First-principles data

## amorphous In-Ga-Zn oxide (In:Ga:Zn = 3:2:1), O atom (bonded to 2 In and 1 Ga; to 2 In, 1 Ga and 1 Zn without the defect; 3.51 Å from the defect) at interstitial H (charge +1; as a hydroxyl; nearest metals Zn at 2.4 Å, Ga at 2.5 Å, Zn at 2.5 Å, In at 2.9 Å and In at 3.1 Å)
r2SCAN results
remark: not checked against measurements; a learned potential made the glass; without the cell's charged background, about 0.2 eV higher per unit of positive charge; with the core hole its sign may differ
O 1s binding energy shift without final-state effects, relative to the O average in the defect-free film: -0.23 eV
initial-state O 1s core-level binding energy shift relative to the same atom in the defect-free structure: -0.32 eV

## In<sub>2</sub>O<sub>3</sub> in the amorphous phase, O atom (bonded to 4 In; 2.62 Å from the defect) at an O vacancy holding one H (charge +1; as H on metal; the missing O was bonded to 4 In; nearest metals In at 2.3 Å, In at 2.4 Å, In at 2.5 Å, In at 2.5 Å and In at 3.0 Å)
r2SCAN results
remark: not checked against measurements; a learned potential made the glass; without the cell's charged background, about 0.2 eV higher per unit of positive charge; with the core hole its sign may differ
O 1s binding energy shift without final-state effects, relative to the O average in the defect-free film: -0.19 eV
initial-state O 1s core-level binding energy shift relative to the same atom in the defect-free structure: -0.19 eV

## amorphous oxide with a metal composition of In:Ga:Zn = 5:1:3, O atom (bonded to 1 In and 3 Zn; 3.43 Å from the defect) at an O vacancy with one H 3.0 Å away (charge -1; as H on metal; the missing O was bonded to 1 Ga and 2 Zn; the metals nearest to the vacant site are Ga at 1.6 Å, Zn at 1.7 Å, Zn at 2.0 Å, Zn at 3.0 Å and Zn at 3.2 Å)
r2SCAN results
remark: not checked against measurements; a learned potential made the glass; it may ionize in a larger cell; metals trap two of the electrons, and in HSE06 such forms are almost never as stable as charge +1; without the cell's charged background, about 0.2 eV higher per unit of positive charge; with the core hole its sign may differ
O 1s binding energy shift without final-state effects, relative to the O average in the defect-free film: -0.28 eV
initial-state O 1s core-level binding energy shift relative to the same atom in the defect-free structure: -0.12 eV

## Ga-Zn-O in the amorphous phase (Ga:Zn at. ratio 1:1), O atom (bonded to 2 Ga and 1 Zn; 2.67 Å from the defect) at interstitial H (charge +1; as a hydroxyl; nearest metals Ga at 2.4 Å, Ga at 2.5 Å, Zn at 2.8 Å, Zn at 2.8 Å and Ga at 3.0 Å)
r2SCAN results
remark: not checked against measurements; a learned potential made the glass; without the cell's charged background, about 0.2 eV higher per unit of positive charge; with the core hole its sign may differ
O 1s binding energy shift without final-state effects, relative to the O average in the defect-free film: 0.28 eV
initial-state O 1s core-level binding energy shift relative to the same atom in the defect-free structure: 0.35 eV

## amorphous oxide with a metal composition of In:Ga:Zn = 2:1:1, O atom (bonded to 3 In and 1 Zn; 3.94 Å from the defect) at interstitial H (charge +1; as a hydroxyl; nearest metals Zn at 2.5 Å, In at 2.6 Å, Zn at 2.7 Å, Ga at 2.9 Å and Zn at 2.9 Å)
r2SCAN results
remark: not checked against measurements; a learned potential made the glass; includes a lasting rearrangement of the glass; without the cell's charged background, about 0.2 eV higher per unit of positive charge; with the core hole its sign may differ
O 1s binding energy shift without final-state effects, relative to the O average in the defect-free film: -0.23 eV
initial-state O 1s core-level binding energy shift relative to the same atom in the defect-free structure: 0.10 eV

## In-Zn-O in the amorphous phase (In:Zn at. ratio 1:2), O atom (bonded to 1 In and 3 Zn; 3.69 Å from the defect) at an O vacancy (charge 0; the missing O was bonded to 2 In and 2 Zn; nearest metals In at 1.8 Å, Zn at 1.8 Å, Zn at 2.5 Å, In at 2.7 Å and Zn at 3.1 Å)
r2SCAN results
remark: not checked against measurements; a learned potential made the glass; with the core hole its sign may differ
O 1s binding energy shift without final-state effects, relative to the O average in the defect-free film: -0.06 eV
initial-state O 1s core-level binding energy shift relative to the same atom in the defect-free structure: -0.07 eV

## Ga-Zn-O in the amorphous phase (Ga:Zn at. ratio 2:1), O atom (bonded to 3 Ga; 3.35 Å from the defect) at an O vacancy (charge 0; the missing O was bonded to 2 Ga and 1 Zn; nearest metals Ga at 1.7 Å, Zn at 1.7 Å, Ga at 2.4 Å, Ga at 3.2 Å and Ga at 3.5 Å)
r2SCAN results
remark: not checked against measurements; a learned potential made the glass; with the core hole its sign may differ
O 1s binding energy shift without final-state effects, relative to the O average in the defect-free film: 0.21 eV
initial-state O 1s core-level binding energy shift relative to the same atom in the defect-free structure: -0.33 eV

## Ga-Zn-O in the amorphous phase (Ga:Zn at. ratio 1:5), O atom (bonded to 4 Zn; 3.42 Å from the defect) at an O vacancy holding one H (charge -1; as H on metal; the missing O was bonded to 4 Zn; nearest metals Zn at 1.6 Å, Zn at 1.8 Å, Zn at 2.1 Å, Zn at 2.3 Å and Zn at 3.1 Å)
r2SCAN results
remark: not checked against measurements; a learned potential made the glass; it may ionize in a larger cell; metals trap two of the electrons, and in HSE06 such forms are almost never as stable as charge +1; without the cell's charged background, about 0.2 eV higher per unit of positive charge; with the core hole its sign may differ
O 1s binding energy shift without final-state effects, relative to the O average in the defect-free film: -0.61 eV
initial-state O 1s core-level binding energy shift relative to the same atom in the defect-free structure: -0.05 eV

## amorphous Ga-Zn oxide (Ga:Zn = 1:2), O atom (bonded to 1 Ga and 3 Zn; 3.43 Å from the defect) at interstitial H (charge -1; as H on metal; nearest metals Zn at 1.6 Å, Ga at 2.9 Å, Zn at 3.0 Å, Zn at 3.2 Å and Ga at 3.4 Å)
r2SCAN results
remark: not checked against measurements; a learned potential made the glass; usually not the lowest form at this charge; without the cell's charged background, about 0.2 eV higher per unit of positive charge; with the core hole its sign may differ
O 1s binding energy shift without final-state effects, relative to the O average in the defect-free film: -0.27 eV
initial-state O 1s core-level binding energy shift relative to the same atom in the defect-free structure: -0.10 eV

## In-Zn-O in the amorphous phase (In:Zn at. ratio 1:3), O atom (bonded to 4 Zn; 3.33 Å from the defect) at an O vacancy with one H 3.9 Å away (charge -1; as H on metal; the missing O was bonded to 1 In and 3 Zn; the metals nearest to the vacant site are Zn at 1.5 Å, Zn at 1.7 Å, Zn at 1.8 Å, Zn at 2.6 Å and Zn at 2.9 Å)
r2SCAN results
remark: not checked against measurements; a learned potential made the glass; metals trap two of the electrons, and in HSE06 such forms are almost never as stable as charge +1; without the cell's charged background, about 0.2 eV higher per unit of positive charge; with the core hole its sign may differ
O 1s binding energy shift without final-state effects, relative to the O average in the defect-free film: -0.28 eV
initial-state O 1s core-level binding energy shift relative to the same atom in the defect-free structure: 0.08 eV

## amorphous oxide with a metal composition of In:Ga:Zn = 1:4:1, O atom (bonded to 1 Ga and 2 Zn; to 2 Ga and 2 Zn without the defect; 3.01 Å from the defect) at an O vacancy holding two H (charge 0; as two H on metals; the missing O was bonded to 1 In, 1 Ga and 2 Zn; nearest metals Zn at 1.9 Å, Zn at 2.0 Å, In at 2.2 Å, Ga at 2.3 Å and Ga at 3.6 Å)
r2SCAN results
remark: not checked against measurements; a learned potential made the glass; includes a lasting rearrangement of the glass; with the core hole its sign may differ
O 1s binding energy shift without final-state effects, relative to the O average in the defect-free film: -0.19 eV
initial-state O 1s core-level binding energy shift relative to the same atom in the defect-free structure: 0.05 eV

## In-Ga-O in the amorphous phase (In:Ga at. ratio 1:5), O atom (neighbours Ga at 1.90 Å (which has 4 O), Ga at 1.97 Å (3 O), In at 2.12 Å (6 O); 2.34 Å from the defect) at an O vacancy with one H 2.9 Å away (charge -1; as H on metal; the missing O was bonded to 4 Ga; the metals nearest to the vacant site are Ga at 1.4 Å, Ga at 1.5 Å, Ga at 2.4 Å, Ga at 3.5 Å and Ga at 3.8 Å)
r2SCAN results
remark: not checked against measurements; a learned potential made the glass; metals trap two of the electrons, and in HSE06 such forms are almost never as stable as charge +1; without the cell's charged background, about 0.2 eV higher per unit of positive charge; with the core hole its sign may differ
O 1s binding energy shift without final-state effects, relative to the O average in the defect-free film: -0.57 eV
initial-state O 1s core-level binding energy shift relative to the same atom in the defect-free structure: -0.84 eV

## amorphous In-Zn oxide (In:Zn = 1:1), O atom (bonded to 2 In and 2 Zn; 2.92 Å from the defect) at an O vacancy (charge 0; the missing O was bonded to 3 In and 1 Zn; nearest metals Zn at 1.6 Å, In at 2.0 Å, In at 2.0 Å, In at 2.9 Å and In at 3.1 Å)
r2SCAN results
remark: not checked against measurements; a learned potential made the glass; with the core hole its sign may differ
O 1s binding energy shift without final-state effects, relative to the O average in the defect-free film: -0.13 eV
initial-state O 1s core-level binding energy shift relative to the same atom in the defect-free structure: 0.20 eV

## amorphous Ga2O3, O atom (bonded to 3 Ga; 2.77 Å from the defect) at interstitial H (charge +1; as a hydroxyl; nearest metals Ga at 2.3 Å, Ga at 2.6 Å, Ga at 2.7 Å, Ga at 2.7 Å and Ga at 2.9 Å)
r2SCAN results
remark: not checked against measurements; a learned potential made the glass; without the cell's charged background, about 0.2 eV higher per unit of positive charge; with the core hole its sign may differ
O 1s binding energy shift without final-state effects, relative to the O average in the defect-free film: -0.07 eV
initial-state O 1s core-level binding energy shift relative to the same atom in the defect-free structure: 0.04 eV

## amorphous In-Ga-Zn oxide (In:Ga:Zn = 10:1:1), O atom (bonded to 3 In and 1 Zn; 2.77 Å from the defect) at interstitial H (charge -1; as H on metal; nearest metals In at 1.8 Å, Zn at 2.2 Å, In at 2.8 Å, In at 3.2 Å and In at 3.2 Å)
r2SCAN results
remark: not checked against measurements; a learned potential made the glass; usually not the lowest form at this charge; includes a lasting rearrangement of the glass; without the cell's charged background, about 0.2 eV higher per unit of positive charge; with the core hole its sign may differ
O 1s binding energy shift without final-state effects, relative to the O average in the defect-free film: 0.07 eV
initial-state O 1s core-level binding energy shift relative to the same atom in the defect-free structure: 0.00 eV

## amorphous In-Zn oxide (In:Zn = 1:5), O atom (bonded to 4 Zn; 3.30 Å from the defect) at an O vacancy with one H 3.5 Å away (charge -1; as H on metal; the missing O was bonded to 1 In and 3 Zn; the metals nearest to the vacant site are In at 1.6 Å, Zn at 1.9 Å, Zn at 2.6 Å, Zn at 2.6 Å and Zn at 3.0 Å)
r2SCAN results
remark: not checked against measurements; a learned potential made the glass; metals trap two of the electrons, and in HSE06 such forms are almost never as stable as charge +1; includes a lasting rearrangement of the glass; without the cell's charged background, about 0.2 eV higher per unit of positive charge; with the core hole its sign may differ
O 1s binding energy shift without final-state effects, relative to the O average in the defect-free film: 0.18 eV
initial-state O 1s core-level binding energy shift relative to the same atom in the defect-free structure: 0.31 eV

## amorphous In-Ga oxide (In:Ga = 2:1), O atom (bonded to 2 In and 1 Ga; 3.26 Å from the defect) at an O vacancy holding one H (charge -1; as H on metal; the missing O was bonded to 2 In and 2 Ga; nearest metals In at 1.9 Å, Ga at 1.9 Å, Ga at 2.1 Å, In at 2.6 Å and Ga at 3.5 Å)
r2SCAN results
remark: not checked against measurements; a learned potential made the glass; metals trap two of the electrons, and in HSE06 such forms are almost never as stable as charge +1; without the cell's charged background, about 0.2 eV higher per unit of positive charge; with the core hole its sign may differ
O 1s binding energy shift without final-state effects, relative to the O average in the defect-free film: -0.07 eV
initial-state O 1s core-level binding energy shift relative to the same atom in the defect-free structure: -0.34 eV

## In-Ga-O in the amorphous phase (In:Ga at. ratio 1:2), O atom (neighbours Ga at 1.89 Å (which has 4 O), Ga at 1.89 Å (3 O), In at 2.18 Å (5 O); 2.8 Å from the defect) at interstitial H (charge -1; as H on metal; nearest metals Ga at 1.6 Å, Ga at 2.2 Å, Ga at 2.6 Å, In at 2.8 Å and Ga at 3.1 Å)
r2SCAN results
remark: not checked against measurements; a learned potential made the glass; usually not the lowest form at this charge; without the cell's charged background, about 0.2 eV higher per unit of positive charge; with the core hole its sign may differ
O 1s binding energy shift without final-state effects, relative to the O average in the defect-free film: 0.02 eV
initial-state O 1s core-level binding energy shift relative to the same atom in the defect-free structure: 0.29 eV

## underdense amorphous InGaZnO<sub>4</sub> of density 5.53 g/cm³, O atom (bonded to 2 In and 1 Ga; 3.88 Å from the defect) at two interstitial H from a split H2 (charge 0; as one H on metal and a hydroxyl; the metals nearest to either H are Zn at 1.7 Å, Zn at 1.7 Å, Zn at 2.3 Å, Ga at 2.4 Å and Ga at 2.6 Å)
r2SCAN results
remark: not checked against measurements; a learned potential made the glass; with the core hole its sign may differ
O 1s binding energy shift without final-state effects, relative to the O average in the defect-free film: -0.23 eV
initial-state O 1s core-level binding energy shift relative to the same atom in the defect-free structure: -0.18 eV

## amorphous oxide with a metal composition of In:Ga:Zn = 2:1:2, O atom (bonded to 2 In and 1 Zn; 3.11 Å from the defect) at interstitial H (charge -1; as H on metal; nearest metals Zn at 1.6 Å, Ga at 2.9 Å, In at 3.0 Å, Zn at 3.0 Å and In at 3.5 Å)
r2SCAN results
remark: not checked against measurements; a learned potential made the glass; usually not the lowest form at this charge; without the cell's charged background, about 0.2 eV higher per unit of positive charge; with the core hole its sign may differ
O 1s binding energy shift without final-state effects, relative to the O average in the defect-free film: -0.07 eV
initial-state O 1s core-level binding energy shift relative to the same atom in the defect-free structure: -0.06 eV

## amorphous oxide with a metal composition of In:Ga:Zn = 1:3:6, O atom (bonded to 1 In, 1 Ga and 2 Zn; 2.68 Å from the defect) at an O vacancy holding one H (charge -1; as H on metal; the missing O was bonded to 3 In and 1 Zn; nearest metals In at 2.1 Å, Zn at 2.3 Å, In at 2.4 Å, In at 2.4 Å and In at 3.1 Å)
r2SCAN results
remark: not checked against measurements; a learned potential made the glass; it may ionize in a larger cell; metals trap two of the electrons, and in HSE06 such forms are almost never as stable as charge +1; without the cell's charged background, about 0.2 eV higher per unit of positive charge; with the core hole its sign may differ
O 1s binding energy shift without final-state effects, relative to the O average in the defect-free film: -0.04 eV
initial-state O 1s core-level binding energy shift relative to the same atom in the defect-free structure: -0.08 eV

## amorphous oxide with a metal composition of In:Ga:Zn = 3:1:2, O atom (bonded to 1 In, 1 Ga and 2 Zn; 2.91 Å from the defect) at an O vacancy (charge +2; the missing O was bonded to 2 In, 1 Ga and 1 Zn; nearest metals In at 2.0 Å, Ga at 2.1 Å, In at 2.6 Å, Zn at 2.8 Å and Zn at 3.2 Å)
r2SCAN results
remark: not checked against measurements; a learned potential made the glass; includes a lasting rearrangement of the glass; without the cell's charged background, about 0.2 eV higher per unit of positive charge; with the core hole its sign may differ
O 1s binding energy shift without final-state effects, relative to the O average in the defect-free film: 0.55 eV
initial-state O 1s core-level binding energy shift relative to the same atom in the defect-free structure: 0.33 eV

## amorphous oxide with a metal composition of In:Ga:Zn = 2:1:3, O atom (bonded to 2 In and 2 Zn; 3.49 Å from the defect) at an O vacancy holding one H (charge -1; as H on metal; the missing O was bonded to 1 In and 3 Zn; nearest metals In at 1.6 Å, Zn at 2.0 Å, Zn at 2.0 Å, Zn at 2.2 Å and Zn at 3.1 Å)
r2SCAN results
remark: not checked against measurements; a learned potential made the glass; it may ionize in a larger cell; metals trap two of the electrons, and in HSE06 such forms are almost never as stable as charge +1; without the cell's charged background, about 0.2 eV higher per unit of positive charge; with the core hole its sign may differ
O 1s binding energy shift without final-state effects, relative to the O average in the defect-free film: 0.10 eV
initial-state O 1s core-level binding energy shift relative to the same atom in the defect-free structure: -0.26 eV

## amorphous oxide with a metal composition of In:Ga:Zn = 2:3:1, O atom (bonded to 1 In, 2 Ga and 1 Zn; 2.98 Å from the defect) at interstitial H (charge -1; as H on metal; nearest metals Ga at 1.6 Å, In at 2.0 Å, Zn at 3.0 Å, Ga at 3.1 Å and In at 3.5 Å)
r2SCAN results
remark: not checked against measurements; a learned potential made the glass; usually not the lowest form at this charge; includes a lasting rearrangement of the glass; without the cell's charged background, about 0.2 eV higher per unit of positive charge; with the core hole its sign may differ
O 1s binding energy shift without final-state effects, relative to the O average in the defect-free film: -0.57 eV
initial-state O 1s core-level binding energy shift relative to the same atom in the defect-free structure: 0.06 eV